wurtzite MgTe(11-20) surface, 9.1 Å thick film by r²SCAN => ionization potential 6.20 eV
CdZnAl4O8 (cadmium zinc aluminum oxide) [Cm, no. 8], neutral Al-site vacancy (site 2 of 4), 28-atom simulation cell by DFT-LDA => net spin magnetic moment per cell 3 μ_B, maximum site-projected spin moment 0.407 μ_B
ferroelectric TaLiO3(11-20) surface [R3c, no. 161], 10.3 Å thick film by HSE06@PBE => conduction band minimum below the vacuum level 2.70 eV
zinc-blende ZnSe by r²SCAN => unit-cell parameter a 5.665 angstrom, density 5.275 g/cc, nearest-neighbor distance averaged over all atoms 2.453 angstrom, shortest interatomic contact 2.453 angstrom; vs lab value: a = 5.667 Å (cubic), density = 5.262 g/cm³ (cubic, single crystal, 298 K)
Ti3NbAl2C2 (titanium niobium aluminum carbide) [P3m1, no. 156], N-for-C substitution (next to 6 Ti), 1 out of 8 by GGA-PBE (remark: doubtful: the average over energy may be far from the value at the Fermi level itself, and can even change the other way) => density of states N(E) averaged over approximately EF ± 0.4 eV 0.371 states/eV per atom
HfMoN2 [P-6m2], (11-20) surface, 4.5 Å film by GGA-PBEsol => density of states N(E) averaged over approximately EF ± 0.2 eV 0.585 states/eV per atom
ScGaAl2N4 (scandium gallium aluminum nitride) [P-42m, no. 111], Ge-for-Al substitution, 1 out of 8 by GGA-PBEsol => calculated width of the largest electronic gap close to EF 2.716 eV, calculated ε(lowest unoccupied) − ε(highest occupied) 0.000 eV
Sc3GaN4 (scandium gallium nitride) [I4/mmm, no. 139], (100) surface plane, 4.5 Å thick film by GGA-PBE => calculated band gap 1.33 eV
Bi2Se3 (bismuth selenide) [Pnma, no. 62], (100) surface plane, 17.5 Å thick film by GGA-PBE => ionization potential 5.35 eV
ScAlN2 [P3m1], (11-20) surface, 5.0 Å film by GGA-PBEsol => ionization potential 4.34 eV
NbSSe [P-3m1, no. 164] by PBE+D3(BJ) (remark: doubtful) => density of states N(E) averaged over approximately EF ± 0.4 eV 0.684 states/eV per atom
Sn3Si5 [P-43m] by PET-OMAD-S (machine-learned potential) => compression modulus 64 GPa
GeSiO4 [P2/c, no. 13], neutral Ge-site vacancy, 24-atom cell, μi = μi(pure element) by PBE+D3 (remark: doubtful: it includes the strain energy of another functional's geometry) => ΔEf 9.52 eV
AgC [P63/mmc] by r²SCAN => average volume per atom 15.3 Å³/atom
3R-MoS2 [R3m], sheet, 3 layers by r2SCAN+D3(BJ) (remark: doubtful) => conduction band minimum below the vacuum level 4.34 eV; vs lab value: MoS2 (P63/mmc): electron affinity = 4 eV
Ba2P (barium phosphide) [R-3m, no. 166], (10-11) surface plane, 7.8 Å thick film by GGA-PBEsol => work function 2.08 eV
Li-Rh compound LiRh [P-6m2, no. 187], (11-20) surface plane, 6.6 Å thick film by GGA-PBE (remark: doubtful) => density of states N(E) averaged over approximately EF ± 0.2 eV 1.116 states/eV per atom
anti-CdI2-type Ti2O by DFT-LDA => density of states N(E) averaged over approximately EF ± 0.2 eV 0.377 states/eV per atom
YTiSi (yttrium titanium silicide) [P4/nmm, no. 129], (100) surface plane, 8.1 Å thick film by r²SCAN (remark: doubtful: it includes the strain energy of another functional's geometry) => surface energy per unit area 1.66 J m-2
Ba-Pb compound BaPb3 [R-3m, no. 166], (0001) surface plane, 14.3 Å thick film by GGA-PBE => density of states N(E) averaged over approximately EF ± 0.2 eV 0.443 states/eV per atom
SrLa [P-6m2] by SevenNet-0 (machine-learned potential) => average volume per atom 44.6 Å³/atom
TiTa2NbC4 (titanium tantalum niobium carbide) [R3m, no. 160] by GGA-PBE (remark: without LO-TO splitting) => top zone-centre optical mode 684 cm-1
Mg2SiO4 [P-3m1, no. 164] by HSE => calculated width of the largest electronic gap close to EF 6.576 eV, calculated ε(lowest unoccupied) − ε(highest occupied) 6.576 eV; vs lab value: Mg2SiO4 (forsterite, Pnma): band gap = 7.8 eV
Li4NH(001) surface [I41/a, no. 88], 7.4 Å thick film by rSCAN => calculated band gap 1.13 eV
Ge2BiSbTe5(010) surface [Cm, no. 8], 9.1 Å thick film by DFT-LDA => ionization potential 4.83 eV
SnGeO4 [P21/c, no. 14] by GGA-PBEsol => average volume per atom 10.8 Å³/atom
GeSi11 [P3m1, no. 156] by DFT-LDA => calculated width of the largest electronic gap close to EF 0.234 eV, calculated ε(lowest unoccupied) − ε(highest occupied) 0.234 eV
SrTaNb2C6 [Cm] by PET-MAD-S 1.6 (machine-learned potential) => Hill shear modulus 42.03 GPa, Hill Young's modulus EH 116.5 GPa, max. Γ phonon freq. (computed cell) 1399 cm-1, ΔH_mix relative to SrNb3C6 (R3m) and SrTa3C6 (R3m) -1.278 meV per atom
Ti-W-Ta-Al compound TiWTa4Al18 [Cmmm, no. 65] by GGA-PBE => density of states N(E) averaged over approximately EF ± 0.4 eV 0.227 states/eV per atom
HfTaSe4 [P-3m1], neutral Ta vacancy, 24-atom cell, from the pure elements by optB88-vdW => ΔEf 2.92 eV
Ta3Mo2CrN6 (tantalum molybdenum chromium nitride) [P3m1, no. 156], O-for-N substitution (site 6 of 6), dopant: O, 5.56% by GGA-PBE => density of states N(E) averaged over approximately EF ± 0.4 eV 0.465 states/eV per atom
Sc2S2Se(100) surface [I-4m2, no. 119], 5.7 Å thick film by DFT-LDA => conduction band minimum below the vacuum level 5.54 eV